Calculated properties

| Crystal | Space group | Case | Functional | Remark | Result |
|---|---|---|---|---|---|
| amorphous InGaZnO4 generated with a cooling rate of 270 K/ps | - | O atom (neighbours Zn at 1.98 Å (which has 6 O), Zn at 2.00 Å (4 O), In at 2.17 Å (5 O), In at 2.18 Å (6 O)), sample 7, generated by quenching, no defect introduced, smeared by 1 eV, energy axis anchored to the peak position measured for ZnO | r2SCAN with a full core hole | such values missed their lab check; a learned potential made the glass | O K-edge XANES onset energy at σ = 0.25 Mb 532.06 eV; centroid energy of the O K-edge absorption spectrum between 528 and 548 eV 538.43 eV; location of the 1st of 3 maxima in the O K-edge absorption cross-section 535.2 eV; absorption peak position E_peak at the O K edge (peak 2 of 3) 540.3 eV; O K-edge absorption peak energy (3rd of 3 peaks) 545.8 eV |
| HfO2 (hafnia) | Pca21, no. 29 | defect pair of C on the O site and Sc on the Hf site (CO–ScHf), ground-state structure at each charge state q | HSE06 | not checked against measurements | E(+3/+2) - E_VBM 2.85 eV; pressure derivative of the (+3/+2) level position above the valence-band maximum -24 meV/GPa; pressure dependence of the (+3/+2) level depth below EC, d(EC − ET)/dP 33 meV/GPa |
| amorphous In-Ga-O with In:Ga = 1:5 | - | Ga atom (bonded to 4 O; to 5 O without the defect; 2.16 Å from the defect) at an O vacancy (charge 0; the missing O was bonded to 2 In and 2 Ga; nearest metals Ga at 1.0 Å, Ga at 2.2 Å, In at 2.2 Å, In at 2.8 Å and Ga at 3.2 Å) | HSE06 on r2SCAN geometries | such values missed their lab check; a learned potential made the glass | C_Q (e²qQ/h) of ⁷¹Ga 22.6 MHz |
| ordered Mg0.5Zn0.5Se | P-4m2, no. 115 | Au on the Zn site (AuZn), alloy with ordered site occupancies | HSE06 | - | 0–0 transition energy for electron capture starting from charge state 0 1.91 eV; Franck–Condon shift for electron capture at charge 0 0.28 eV; average phonon energy ⟨ħω⟩ for electron trapping at a defect of charge 0 28 meV; lower-bound Huang-Rhys factor for capture of an electron by the defect with charge 0 10.0; classical CC-diagram barrier to nonradiative electron trapping by a defect of charge 0 2.41 eV; photoluminescence peak energy for radiative recombination of a conduction-band electron with the defect in charge state 0 1.63 eV |
| shorted FeCAP made of (001)-oriented Pca21 ZrO2 and Mo(110) electrodes | - | 8 cation planes thick, bcc Mo strained to fit the film, abrupt single-domain model, polarization counted from cubic fluorite, polarized from bottom to top, with one O moved from the film's outermost layer into the electrode at the top interface, one per 80 Å², neutral cell, planes counted from the interface that the polarization points away from | r2SCAN+rVV10 | not checked against measurements | change in band position relative to the Fermi level in cation plane 1 on introducing the defect 0.01 eV; change in band position relative to the Fermi level in cation plane 2 on introducing the defect 0.03 eV; change in band position relative to the Fermi level in cation plane 3 on introducing the defect 0.05 eV; change in band position relative to the Fermi level in cation plane 4 on introducing the defect 0.07 eV; change in band position relative to the Fermi level in cation plane 5 on introducing the defect 0.08 eV; change in band position relative to the Fermi level in cation plane 6 on introducing the defect 0.09 eV |
| CH3 adsorbed on Al-terminated RuAl(100) carrying 3.1 preadsorbed C5H5 per nm² | - | simulation cell of 1.61 nm² in the surface plane | RPBE//rev-vdW-DF2 | the same calculation in rev-vdW-DF2 missed its lab check on clean surfaces; the clean surface's cell may differ in width | shift in adsorption energy vs. the clean surface (positive if weaker) 0.80 eV |
| Pd2Si | P-62m | Ge migration by the interstitial mechanism | RPBE on r2SCAN geometries | not checked against measurements | Em along [001] 2.89 eV; upper bound on the barrier to 3D long-range migration, Em 3.42 eV; dissolution energy of Ge at the rate-limiting saddle point (reference: bulk germanium) 3.12 eV |
| α-cristobalite SiO2(101) with 4.9 single silanols per nm² | - | C atom (in a molecule with no bond to the surface; bonded to 3 H and C; one of 4 alike) of intact adsorbed Ni(acac)2, coverage 0.61 per nm² | r2SCAN+rVV10 | - | carbon–hydrogen bond length 1.09 Å; C-C bond distance 1.50 Å; z − z(top heavy atom of the adsorbate-free surface) 1.9 Å |
| unmodified niobium (110) | - | ordered monolayer of the amine C8H19N (R-NH2 → RNH2*, R = octyl), coverage 3.72 molecules nm⁻², 2 per surface cell | r2SCAN+rVV10 on rev-vdW-DF2 geometries | not checked against measurements | monolayer formation energy per molecule from the uncoated substrate and the vapor (negative values favorable) -1.64 eV; work function of the bare surface 4.67 eV |
| atomic H on Si-terminated PtSi(011) (b < a < c setting) with 11.4 F per nm² preadsorbed | - | simulation cell of 1.58 nm² in the surface plane | rev-vdW-DF2 | the surface itself rearranges; the layer rearranges into a lower form than its reference; an adsorbed state may be short-lived; the layer has a lower arrangement that the search missed; the search may have missed a lower arrangement of the layer; may include a further rebuilding of the surface; the layer is metastable | q_ads (Bader) -0.05 e; work function shift upon adsorption -0.04 eV; wavenumber of the stiffest harmonic adsorbate mode 1943 cm-1 |
| bare θ-TaN(0001), ending in Ta | - | C atom (in CH2O; bonded to H and O, and to 3 Ta of the surface) of reacted HCOOH (split into CH2O (on Ta) and O (on Ta)), 1.12 nm⁻² coverage | r2SCAN ΔSCF on r2SCAN+rVV10 geometries | its lab check passed, but had no case like this; the surface is metastable, as it has a lower form; other products may be lower | C 1s BE (vs. EF, one-point calibration to experiment) 284.39 eV |
| amorphous In-Ga-Zn oxide (In:Ga:Zn = 5:1:6) | - | In atom (bonded to 6 O; 2.97 Å from the defect) at interstitial H (charge +1; as a hydroxyl; nearest metals Zn at 2.4 Å, In at 2.5 Å, In at 2.6 Å, In at 2.7 Å and In at 3.0 Å) | r²SCAN | such values missed their lab check, which had only other elements; a learned potential made the glass; the structure isn't a minimum in HSE06 | ¹¹⁵In quadrupolar coupling constant C_Q 194 MHz; η (EFG) 0.75 |
| O adatom on Si-terminated TaSi2(10-12) at an Si precoverage of 15.7 nm⁻² | - | simulation cell of 1.53 nm² in the surface plane | rev-vdW-DF2 | the surface itself rearranges; the layer rearranges into a lower form than its reference; the layer has a lower arrangement that the search missed; the layer is metastable | shortest adsorbate-to-substrate O–Si bond distance 1.67 Å |
| amorphous indium gallium zinc oxide with an atomic ratio of In:Ga:Zn = 5:1:3 | - | O atom (bonded to 3 In and 1 Zn; 3.43 Å from the defect) at two interstitial H from a split H2 (charge 0; as one H on metal and a hydroxyl; the metals nearest to either H are Zn at 1.7 Å, Zn at 2.0 Å, In at 2.5 Å, In at 2.6 Å and In at 2.6 Å) | HSE06 on r2SCAN geometries | such values missed their lab check; a learned potential made the glass | ¹⁷O quadrupolar coupling constant C_Q 1.95 MHz |
| the aqueous oxidation of the Si-H bond of Si(OH)-H on an edge of a ten-atom cage cut from silicon and capped with H, as on a (100) face (a cluster model of silicon) by peracetic acid with HF | - | 3 further explicit waters, etchant at 1 mol/L, its parts already together, multistep oxidation | ωB97M-V/C-PCM//B3LYP-D4 | this method missed its lab check | free energy of the pre-reaction complex with respect to the isolated reactants at 25 °C 34.5 kJ/mol; ΔG‡(TS1) relative to separated reactants (Si–O formation + 2 H transfers, 25 °C) 55.7 kJ/mol; free energy ΔG of the reaction intermediate referenced to infinitely separated reactants (adduct, 25 °C) 36.1 kJ/mol; free energy of the second transition state with respect to the isolated reactants, H–O bond making, Si–H bond breaking, O–O bond breaking and 4 H transfers, 25 °C 106.2 kJ/mol; relative free energy of the product complex (PC) at 25 °C, with the sum of the isolated reactants set to zero -428.6 kJ/mol |
| zinc-blende GaAs | F-43m | Co on Ga's site, charge -1, spin 3/2, about Td symmetry, nucleus: As with 4 Ga at 2.45 to 2.46 Å, 6.18 Å from the atom with the most spin, mean of 12 alike | HSE06 | the isotropic part lacks core polarization; in a test radical the isotropic part was over 25% off the all-electron value | A_iso(⁷⁵As) 6.48 MHz; ⁷⁵As anisotropic hyperfine constant b (A∥ = a + 2b) 0.85 MHz |